Simulation summary

compound & symmetry & case & functional & remark & result \\
\hline
gaseous GaMe(OCH2CF3) & - & name: methyl(2,2,2-trifluoroethoxo)gallium & ωB97M-V//ωB97X-D3(BJ) & not checked against measurements & adiabatic ionization energy 6.49 eV \\
wurtzite AlN & - & Zr substituting for Al (Zr$_\text{Al}$), charge state +1 & HSE06 & - & distance from Zr to N (the 3 nearest N) 2.02 Å; stretching force constant between Zr and N (the 3 nearest N) 15.3 eV/Å²; distance from Zr to N (the 4th nearest N) 2.06 Å; stretching force constant between Zr and N (the 4th nearest N) 12.0 eV/Å² \\
centrosymmetric orthorhombic (Pbcn) HfO$_2$ with Ti dopants on 6.25% of the metal sites & - & film constrained in plane to the (001) net of the polar phase, biaxially strained by -1%, own lowest-energy orientation, alloy modeled by one Hf$_{30}$Ti$_2$O$_{64}$ SQS & r2SCAN+rVV10 & - & mean Bader charge of Ti 2.38 e; mean Bader charge of Hf 2.74 e; mean Bader charge of O -1.36 e \\
Sn$_4$RuLi & I4/mcm & at the r2SCAN equilibrium geometry & r2SCAN & - & product ρλ of resistivity and mean free path (constant mean free path, along a) 28.5 ×10⁻¹⁶ Ω m²; product ρλ of resistivity and mean free path (constant mean free path, along c) 13.3 ×10⁻¹⁶ Ω m²; product ρλ of resistivity and mean free path (constant mean free path, from the conductivity's mean over directions) 20.7 ×10⁻¹⁶ Ω m² \\
polar orthorhombic (Pca21) HfO2 with Si on 3.12% of the cation sites & - & stress-free, one quasi-random Hf31SiO64 cell, lowest unconstrained path found for polarization reversal in 32 formula units & r2SCAN+rVV10 & - & volume per cation site (at the transition state) 33.16 Å³; theoretical band gap (at the transition state) 5.20 eV \\
amorphous HfO$_2$ MIM capacitor with Ru(0001) electrodes & - & model's only Ru atom bonded to nine Ru, one Hf and one O in the electrode in a stack & PBEsol on r2SCAN geometries & atoms' shifts narrowly missed their lab check; one small model of the interface; the stack has a lower, rebuilt form & initial-state Ru 3d binding-energy shift (relative to the mean line inside the electrode) -0.10 eV \\
gas-phase dissociative ionization e⁻ + Cp → C5H4⁺ (SMILES [C]1C=CC=C1) + H + 2 e⁻ & - & parent molecule: cyclopentadienyl radical & ωB97M-V//ωB97X-D3(BJ) & not checked against measurements & thermochemical threshold energy at 0 K 13.41 eV \\
an interstitial O2 molecule in amorphous In-Ga-Zn oxide (In:Ga:Zn = 1:1:2) & - & mean over sites beside voids, Fermi level at the conduction band minimum, against O2 gas & r2SCAN & a learned potential made the glass; not checked against measurements, and a related check on crystals missed; without dispersion & formation energy (charge 0) 0.55 eV; formation energy (charge -1) 0.21 eV; formation energy (charge -2) -0.14 eV \\
gas-phase dissociative electron attachment e⁻ + GeH3(vinyl) → GeH2(vinyl)⁻ + H & - & - & B2GP-PLYP-D3(BJ)//ωB97X-D3(BJ) & not checked against measurements & thermochemical threshold energy at 0 K 1.95 eV \\
bare Ru(0001) & - & RuO4 adsorbed on a full inhibitor layer of bis(dimethylamino)dimethylsilane (bound by SiMe2(NMe2)2 → SiC6H17N2* + ½ H2; 1.9 per nm²), less one molecule per cell,, 1.57 nm² cell & r2SCAN+rVV10 & - & shortest distance from the molecule's O to the surface's Ru 1.95 Å; height of the precursor's Ru above the undisturbed layer's top heavy atom -2.0 Å; net Bader charge of the adsorbed molecule -1.58 e \\
clean (110) surface of rutile-phase SnO$_2$ following HCl adsorption to a coverage of 2.3 molecules/nm² & - & surface unit cell of 1.29 nm² & r2SCAN+rVV10 & sensitive to the slab's thickness & shift of the vacuum level from the unmodified surface (against the potential deep in the slab) 0.02 eV \\
overlayer of OH species on the ZrSi$_2$(021) slab terminated by Si atoms (bulk axes c < a < b) & - & 0.92 nm² surface supercell & optB88-vdW//rev-vdW-DF2 & not checked against measurements; lies above a mixture of thinner and denser layers in rev-vdW-DF2 & mean formation energy per adsorbate (6.6 per nm², against H2O(g) and H2(g)) -1.24 eV \\
the gas-phase addition Ta((CH3)3CN)(N(CH3)2)3 + SiH4 → TaH(SiH3NC(CH3)3)(N(CH3)2)3 & - & - & transition-state theory with Eckart tunneling on PBE0-D3(BJ)//ωB97X-D3(BJ) & not checked against measurements; may be far slower at low pressure & log10 of the rate constant in cm³ molecule⁻¹ s⁻¹ (100 °C, high-pressure limit) -19.9; log10 of the rate constant in cm³ molecule⁻¹ s⁻¹ (200 °C, high-pressure limit) -18.7; log10 of the rate constant in cm³ molecule⁻¹ s⁻¹ (300 °C, high-pressure limit) -17.8; log10 of the rate constant in cm³ molecule⁻¹ s⁻¹ (400 °C, high-pressure limit) -17.2 \\
reaction MoCp(CO)2(NO)* → MoCp(CO)2* + NO* on Mo(110) precovered with 11.4 H per nm² & - & 1.75 nm² surface supercell & harmonic transition-state theory on rev-vdW-DF2 & this method missed its lab check on clean surfaces' barriers; an adsorbed state may be short-lived; only an estimate, as no saddle converged; may be too fast, as any rise to the separated fragments isn't counted & log10 of the forward rate constant in s⁻¹ (200 °C) 6.3; log10 of the forward rate constant in s⁻¹ (300 °C) 7.5; log10 of the forward rate constant in s⁻¹ (400 °C) 8.3 \\
electron-induced heterolytic cleavage FeBr$_2$(CO) → FeBr(CO)⁺ + Br⁻ in the gas phase & - & - & B2GP-PLYP-D3(BJ)//ωB97X-D3(BJ) & not checked against measurements & thermochemical threshold energy at 0 K 7.81 eV \\
gaseous ScF & - & name: scandium monofluoride & B2GP-PLYP-D3(BJ)//ωB97X-D3(BJ) & not checked against measurements; not a one-electron transition, so may not be a spectrum's first strong band & vertical ionization energy 6.56 eV \\